Calculated properties

When the wet-etch step in which HF and H3O⁺ in water jointly break the Ge-Si bond of the SiGe cluster model GeH2(OH)-SiH3 (direct mechanism with no adduct intermediate, 3 additional explicit waters, preformed etchant complex at 1 mol/L) is calculated with PBE0-D3(BJ)/SMD//B3LYP-D4 (remark: this method missed its lab check; the change with temperature is unreliable; ωB97M-V's barriers for Ge and SiGe are far above those from measured etch rates), the log10 of the Eyring rate per bond in s⁻¹ (80 °C, 1 mol/L of preassociated etchant) is -13.1. When the reaction SiH4* → SiH3* + H* on Si-terminated TaSi2(10-12) precovered with 3.9 N(CH3)2 per nm² (1.53 nm² cell) is calculated with r2SCAN+rVV10//rev-vdW-DF2 (remark: the same calculation in rev-vdW-DF2 missed its lab check on clean surfaces' barriers; the layer rearranges into a higher form than its reference, and a lower one may exist), the activation barrier from the adsorbed reactant is 0.08 eV, the energy of the transition state relative to the gas-phase reactant is -0.28 eV and the energy of the transition state less that on the clean surface, both relative to the gas is 0.57 eV. We ran CCSD(T)//ωB97X-D3(BJ) on dissociative electron attachment to gas-phase Hf(GeH3)Cl3 yielding Cl⁻ and Hf(GeH3)Cl2 (remark: not checked against measurements) and found that its thermochemical threshold energy at 0 K is 1.88 eV. When the band of the Si-H stretch of SiH2 bonded to two O (the higher in wavenumber of 2 such; one mode per cell) at the reacting site after the step O-H* + O-SiH3* → (O)2SiH2* + H2 (earlier: SiH3(NiPr2) binds at O-H and loses NiPr2 as HNiPr2) on amorphous InGaZnO4 with 6.9 OH per nm² (1.2 nm² cell) is calculated with rev-vdW-DF2 (remark: not checked against measurements; one small patch, and a learned potential made the glass; the product may have lower forms), the infrared intensity (per cell, field normal to the surface) is 96 km/mol. We ran PBE0-D3(BJ)//ωB97X-D3(BJ) on Sn(CH3)Cl3 + Al(CH3)3 → Sn(CH3)2Cl2 + Al(CH3)2Cl (gas-phase ligand exchange) (remark: not checked against measurements) and found that its activation enthalpy at 298 K (from separated reactants, singlet path) is -7.1 kJ/mol. When a substitutional zinc impurity at the gallium site complexed with a substitutional indium impurity at the gallium site (Zn_{Ga}–In_{Ga}) in beta-Ga2O3 (C2/m) (charge 0, spin 1/2, on the Ga site with 4 O at a mean 1.84 Å and the Ga site with 6 O at a mean 2.00 Å, about Cs symmetry, nucleus: O with 3 Ga at 1.84 to 1.92 Å, 2.78 Å from the atom with the most spin, mean of 2 alike) is calculated with PBEsol on HSE06 geometries, the isotropic ¹⁷O hyperfine coupling a is -0.71 MHz, the axial ¹⁷O hyperfine coupling b (A∥ = a + 2b) is -5.69 MHz, the quadrupole coupling eQVzz/h of ¹⁷O is 6.39 MHz and the net spin on the atom (in its Voronoi cell) is 0.034 electrons. We ran rev-vdW-DF2 on the reaction IrH(PF3)4* → Ir(PF3)4* + H* on Ir(111) precovered with 5.0 O per nm² (1.61 nm² cell) (remark: this method missed its lab check on clean surfaces' barriers; any barrier to entering the layer is left out; the saddle is mainly another motion than the bond's breaking) and found that its energy of the transition state relative to the gas-phase reactant is -0.17 eV. We ran LAK on r2SCAN geometries on InSb (F-43m) with C on 3.12% of the Sb sites (4.5×10²⁰ cm⁻³) (periodic array of neutral dopants, at the undoped r2SCAN+rVV10 lattice, no spin-orbit coupling) (remark: the same calculation in HSE06 missed its lab check) and found that its rise of the absorption edge (undoped host with as many holes in rigid bands) is 0.399 eV, its optical effective mass (undoped host with as many holes in rigid bands) is 0.380 m_e and its unscreened plasma energy (undoped host with as many holes in rigid bands) is 1.28 eV. When an oxygen vacancy complexed with a substitutional carbon impurity at the oxygen site (V_{O}–C_{O}) in monoclinic HfO2 (O sites with 4 Hf ligands, mean bond length 2.20 Å, and 3 Hf ligands, mean bond length 2.08 Å, net spin moment 0 μB when the charge is +2 and 1 μB when it is +1, metastable geometry at charge +2) is calculated with r²SCAN (remark: one charge is never the lowest (negative U)), the mass-weighted displacement ΔQ between the charge states (+2/+1) is 5.59 amu^½ Å and the largest displacement of an atom between the charge states (+2/+1) is 0.60 Å. We ran PBEsol on r2SCAN geometries on a substitutional potassium impurity at the silicon site (K_{Si}) in Si2Ti (Cmcm) (lowest-energy inequivalent site, rich limits bounded by the elemental phases or spontaneous vacancy formation, competing compounds not considered) (remark: not checked against measurements) and found that its solution energy (Ti-rich, K from bulk K) is 4.49 eV and its solution energy (Si-rich, K from bulk K) is 5.50 eV. We ran B3LYP-D4/C-PCM on Si–Si bond scission by HF2⁻ in water for the silicon model cluster SiH(SiH3)2–SiH3 (2 additional explicit water molecules, 1 M etchant, associative mechanism) (remark: this method missed its lab check) and found that its Gibbs energy rise at 25 °C (between the two points that set ωB97M-V's barrier) is 117.5 kJ/mol. We ran r²SCAN on the (111) surface of BN (F-43m) (18.8 Å slab, with a stepped cut in a cell of 5.11 × 5.11 Å at 60°, on one of the slab's two faces, for the B atom 1.99 Å below the outermost atom) (remark: may depend on the slab's thickness; the slab has begun to turn into another phase) and found that its Bader charge is 2.22 e and its shortest B-N distance is 1.566 Å. We ran HSE on Fe on In's site in zinc-blende InP (F-43m) (charge -1, spin 2, about D2d symmetry, nucleus: In with 4 P at 2.56 Å, 8.34 Å from the atom with the most spin, mean of 4 alike) (remark: the isotropic part lacks core polarization) and found that its isotropic ¹¹⁵In hyperfine coupling a is 2.27 MHz and its axial ¹¹⁵In hyperfine coupling b (A∥ = a + 2b) is 0.14 MHz. We ran r²SCAN on Ge_Ga with added H near the a-HfO2/a-InGaZnO4 interface (2.9 angstroms inside the InGaZnO4 (amorphous) from interface 1) (remark: one site in one model; not checked against measurements) and found that its binding energy (positive if bound) relative to interstitial H 5.8 Å into the amorphous InGaZnO4 (Fermi level at the VBM of amorphous InGaZnO4) is -0.51 eV, its binding energy (positive if bound) relative to interstitial H 5.8 Å into the amorphous InGaZnO4 (Fermi level at mid-gap of amorphous InGaZnO4) is -0.51 eV and its binding energy (positive if bound) relative to interstitial H 5.8 Å into the amorphous InGaZnO4 (Fermi level at the CBM of amorphous InGaZnO4) is -0.51 eV. We ran PBEsol on r2SCAN+rVV10 geometries on a polar Pca2_1 Hf0.5Zr0.5O2(001) slab between the (110) faces of two tungsten electrodes shorted together (8 cation planes thick, ordered alloy, bcc W strained to fit the film, single domain, polarization counted from cubic fluorite, with Sn in place of all the outermost cations at its top interface, polarized away from the top interface) (remark: not checked against measurements; an interface reacted) and found that its shift of the top interface's electron barrier from the stoichiometric interface's is 0.78 eV. When a Ga atom (bonded to 4 O; 2.87 Å from the defect) at an O vacancy (charge 0; the missing O was bonded to 3 Ga; nearest metals Ga at 1.5 Å, Ga at 1.8 Å, Ga at 2.4 Å, Ga at 2.9 Å and In at 3.6 Å) in amorphous In-Ga oxide (In:Ga = 1:5) is calculated with HSE06 on r2SCAN geometries (remark: such values missed their lab check; a learned potential made the glass), the quadrupole coupling C_Q of ⁷¹Ga is 14.0 MHz. We ran r2SCAN+rVV10 on Pd_2/RuAl(110) (clean surface) (putative global minimum, unreacted with the surface) (remark: this method missed its lab check; the program warned about an electronic state; the slab's magnetism may be an artefact; this method wrongly makes the bulk metal magnetic) and found that its energy per atom relative to the bulk metal is 0.09 eV. When CuCl* → Cu* + Cl* on θ-CuAl2(001) (Al-terminated) with 5.5 Cu/nm² preadsorbed (lateral cell area: 1.46 nm²) is calculated with harmonic transition-state theory on RPBE//rev-vdW-DF2 (remark: an adsorbed state may be short-lived; the layer has a lower arrangement that the search missed; the surface itself rearranges; the layer rearranges into a lower form than its reference; a lower path, on which other bonds change too, may exist), the log10 of the forward rate constant in s⁻¹ (200 °C) is 10.2, the log10 of the forward rate constant in s⁻¹ (300 °C) is 10.6 and the log10 of the forward rate constant in s⁻¹ (400 °C) is 10.9. We ran r2SCAN+rVV10 on the band of the symmetric W-C stretch of C bonded to O and three W (one mode per cell) at the reacting site after the step Mo(CO)6 → Mo(CO)5* + CO* on pristine W(110) slab (A_cell = 1.1 nm²) (remark: not checked against measurements; the product may have lower forms) and found that its infrared intensity (per cell, field normal to the surface) is 0.2 km/mol. We ran r2SCAN+rVV10//rev-vdW-DF2 on the loss of one H atom from adsorbed SiH(CH3)3 to the Mo(110) surface, leaving Si(CH3)3* and H*, at a bromine precoverage of 5.3 atoms per nm² (lateral cell area: 1.12 nm²) (remark: the same calculation in rev-vdW-DF2 missed its lab check on clean surfaces' barriers; the layer rearranges into a higher form than its reference, and a lower one may exist; any barrier to entering the layer is left out) and found that its energy of the transition state relative to the gas-phase reactant is -0.44 eV. We ran r2SCAN+rVV10 on acetic acid adsorbed on β-Si3N4(0001) with 6.0 Si-H and 6.0 NH per nm² (associative (non-dissociative) adsorption at 0.67 nm⁻²) and found that its shortest hydrogen bond (N-H···O, from the surface's H to the acceptor) is 2.20 Å, its largest change in C-O bond length on adsorption is -0.016 Å, its largest change in O-H bond length on adsorption is 0.012 Å and its largest change in C-C bond length on adsorption is -0.003 Å. When a shorted capacitor of polar (Pca21) Hf0.5Zr0.5O2 (111) between Ru(0001) electrodes (6 cation planes thick, ordered alloy, hcp Ru strained to fit the film, single domain, polarization counted from cubic fluorite, with Ga in place of all the outermost cations and 1/2 O removed for each outermost cation at its top interface, polarized toward the top interface) is calculated with RPBE on r2SCAN+rVV10 geometries (remark: not checked against measurements; an interface reacted), the shift of the top interface's electron barrier from the stoichiometric interface's is 0.65 eV. We ran r²SCAN on a substitutional phosphorus impurity at the germanium site complexed with a substitutional boron impurity at the germanium site (P_{Ge}–B_{Ge}) in zinc-blende Si0.5Ge0.5 (an ordered alloy, charge 0, Cs symmetry, local vibrational mode: the 5th highest of 10) and found that its share of the mode's kinetic energy (on the defect's P) is 0.23, its share of the mode's kinetic energy (on a Si 2.39 Å from the defect's P) is 0.11, its share of the mode's kinetic energy (on a Si 2.36 Å from the defect's P, the higher in share of 2 such) is 0.11, its share of the mode's kinetic energy (on a Si 2.36 Å from the defect's P, the lower in share of 2 such) is 0.11, its share of the mode's kinetic energy (on a Si 2.10 Å from the defect's B) is 0.04 and its angle of the motion from a ⟨110⟩ direction (for the defect's P) is 1 degrees. We ran B3LYP-D4/C-PCM on the third intermediate in the aqueous cleavage of the Si-O bond of SiF3-OGa(OH)2(H2O) (a cluster model of a silicate of Ga) by acid hydrolysis with H3O⁺ (3 further explicit waters, etchant at 1 mol/L, associative path; at this point: adduct) and found that its Si-O distance (bond to the leaving group) is 1.785 Å. We ran PBE0-D3(BJ) on r2SCAN+rVV10 geometries on the reaction Ta-N + H2 → Ta-H + H-N of one molecule with one Ta-N bond in amorphous Ta3N5 (at one 2.2 Å bond picked for a low transition state and for a low product, with the attacked Ta bonded to 6 N, and the leaving N to 3 Ta at angles of 94° and 172° to the bond) (remark: the same calculation in r2SCAN+rVV10 missed its lab check on reaction energies; a learned potential made the glass; other bonds change too; the search is unsure in glasses with a metal; the attacked bond doesn't fully break) and found that its reaction energy (from the free gas and the empty glass, negative if favourable) is -0.61 eV. We ran rev-vdW-DF2//r2SCAN+rVV10 on the removal of one surface atom as SiO(g) on initially bare Si-Co-Si-trilayer-terminated CoSi2(111) after adsorption of 16.4 O per nm² (A = 1.10 nm² per surface cell) (remark: not checked against measurements; a rebuilt layer, which a real surface needn't reach; an upper bound; r2SCAN+rVV10's magnetism here may be an artefact; the slab may be too thin) and found that its removal energy (at the easiest site found, with any ligands taken from the surface) is 4.60 eV. When a nitrogen vacancy complexed with a substitutional carbon impurity at the nitrogen site (V_{N}–C_{N}) in AlN (Cs-symmetric defect, net charge 0) is calculated with PBEsol at r2SCAN's lattice, the mean distance from C to 3 Al neighbours (for the defect's C) is 1.887 Å. When a bromine interstitial (Br_{i}) in Al3Ni2 (P-3m1) (minimum-energy configuration, Br uptake from Br2 gas) is calculated with PBEsol on rescaled r2SCAN geometries (remark: not checked against measurements; the lowest interstitial has a host atom off its site, which may take a high barrier to reach), the solution energy (without zero-point energy) is 2.85 eV and the solution energy (with zero-point energy from r2SCAN) is 2.87 eV. When an interfacial As dangling bond backed by two Ga and one Al, with F added, in Al2O3 on As-terminated GaAs(001) (depth 1.0 Å in GaAs from interface 2, between its lower As-terminated (001) face and Al2O3) is calculated with HISS (remark: one site in one model; the site was built around H, so may be tight; a lower structure may be missing; the passivant doesn't stay bonded at the defect; includes a wider rearrangement of the stack; the defect moves or rebonds away from this site; not checked against measurements), the passivation reaction energy (negative if exothermic) exchanging atoms with F2 molecules (Fermi level at mid-gap of GaAs) is -3.62 eV and the passivation reaction energy (negative if exothermic) from HF, releasing 1/2 H2 (Fermi level at mid-gap of GaAs) is -0.58 eV. When an O atom (bonded to 3 In and 1 Ga; 3.11 Å from the defect) at an O vacancy with one H 2.1 Å away (charge -1; as H on metal; the missing O was bonded to 1 In and 2 Ga; the metals nearest to the vacant site are Ga at 1.4 Å, In at 1.7 Å, Ga at 2.5 Å, Ga at 3.4 Å and Ga at 3.4 Å) in amorphous InGaO_x (In/Ga = 1/1) is calculated with HSE06 on r2SCAN geometries (remark: such values missed their lab check; a learned potential made the glass; the structure isn't a minimum in HSE06; metals trap two of the electrons, and in HSE06 such forms are almost never as stable as charge +1; the sign means little, as η is near 1), the quadrupole coupling C_Q of ¹⁷O is -1.31 MHz. We ran r2SCAN+rVV10 on the reaction Al-O + HCl → Al-Cl + H-O of one molecule with one Al-O bond in a-LaAlO3 (final state, representative 1.73 Å Al–O bond, attacked Al with 4 O neighbours, leaving O with 2 Al + 2 La neighbours at 84°, 118°, 131° to the bond) (remark: a learned potential made the glass; other bonds change too; the molecule falls apart with no barrier; the attacked bond doesn't fully break) and found that its distance from the attacked Al to the leaving O is 1.85 Å, its distance from the attacked Al to the molecule's Cl is 2.44 Å, its distance from the molecule's Cl to the transferred H is 3.75 Å and its distance from the leaving O to the transferred H is 1.01 Å. We ran HSE06 ΔSCF on r2SCAN+rVV10 geometries on a surface In atom (bonded to 5 O, and to Cl of the adsorbate; 0.9 Å below the adsorbate-free surface's top heavy atom; one of 2 alike) beside reacted HCl (split into Cl (on In) and H (on O)) on bare (111) surface of cubic bixbyite In2O3 (coverage = 0.56/nm2) (remark: its lab check passed, but had no case like this; its calibration, in a metal, may not carry over; other products may be lower) and found that its core-level In 3d5/2 binding energy (from the vacuum level of the adsorbate-free surface, calibrated to one measured line) is 449.61 eV.